Simulation summary

With r2SCANh, we obtain for Ga16BiAs15 (space group P3m1) a density of 5.50 g/cm^3 and an E_compound − E_competing phases of 29 meV atom⁻¹.
With r2SCAN+rVV10, we obtain for Ba2PdSi (space group R3m) a density of 4.56 g/cm^3, an E_compound − E_competing phases of 40 meV atom⁻¹, an atomization energy per atom of 4.01 eV/atom and a Fermi-level density of states of 0.42 per eV per atom.
With r²SCAN, we obtain for CsV4O8 (space group Cm) a density of 3.73 g/cm^3, an E_compound − E_competing phases of 91 meV atom⁻¹ and an atomization energy per atom of 5.78 eV/atom.
Calculations on Al3CrO6 (space group R3) with r2SCAN+U yield a density of 4.31 g/cm^3 and an E_compound − E_competing phases of 16 meV atom⁻¹.
With r²SCAN, we obtain for AgAl24O36 (space group P2/m) a density of 3.33 g/cm^3 and an atomization energy per atom of 6.28 eV/atom.
Calculations on Cu2HgSiTe3S (space group Cm) with r2SCAN+rVV10 yield a density of 6.34 g/cm^3, an E_compound − E_competing phases of 45 meV atom⁻¹ and an atomization energy per atom of 3.25 eV/atom.
With r²SCAN, we obtain for TaWCN (space group Pmm2) a density of 15.30 g/cm^3, an E_compound − E_competing phases of 38 meV atom⁻¹, an atomization energy per atom of 7.81 eV/atom and a Fermi-level density of states of 0.08 per eV per atom.
Calculations on CsNaSr6Nb16O32 (space group Pm) with r²SCAN yield a density of 5.71 g/cm^3, an E_compound − E_competing phases of 22 meV atom⁻¹, an atomization energy per atom of 6.48 eV/atom and a Fermi-level density of states of 0.08 per eV per atom.
Calculations on Pd5AuSn2 (space group Cmmm) with r²SCAN yield a density of 12.23 g/cm^3, an E_compound − E_competing phases of 16 meV atom⁻¹, an atomization energy per atom of 4.24 eV/atom and a Fermi-level density of states of 0.39 per eV per atom.
Calculations on Si32C31 (space group P-42m) with HSE yield a density of 3.22 g/cm^3 and an E_compound − E_competing phases of 68 meV atom⁻¹.
Calculations on Li5Mo3O12 (space group P-1) with r2SCAN+U yield a density of 3.00 g/cm^3 and an E_compound − E_competing phases of 94 meV atom⁻¹.
With r²SCAN, we obtain for telluropalladinite (Pd9Te4) a density of 10.29 g/cm^3, an E_compound − E_competing phases of 7 meV atom⁻¹, an atomization energy per atom of 3.85 eV/atom and a Fermi-level density of states of 0.36 per eV per atom. In experiments on it, the density is 10.25 g/cm³ (telluropalladinite, directly measured, synthetic sample).
Calculations on BaSrAlTaO6 (space group P4/nmm) with r²SCAN yield a density of 7.18 g/cm^3, an E_compound − E_competing phases of 4 meV atom⁻¹ and an atomization energy per atom of 6.58 eV/atom.
With r2SCAN+rVV10, we obtain for Mg2ZrN2 (space group P-3m1) a density of 4.11 g/cm^3, an E_compound − E_competing phases of 96 meV atom⁻¹, an atomization energy per atom of 5.08 eV/atom and a Fermi-level density of states of 0.24 per eV per atom.
With GGA-PBEsol, we obtain for Bi3O4F (space group I23) a density of 8.89 g/cm^3 and an E_compound − E_competing phases of 15 meV atom⁻¹.
Calculations on Lu7HfV8O24 (space group Pm) with r²SCAN yield a density of 8.41 g/cm^3, an E_compound − E_competing phases of 15 meV atom⁻¹, an atomization energy per atom of 6.80 eV/atom and a Fermi-level density of states of 0.16 per eV per atom.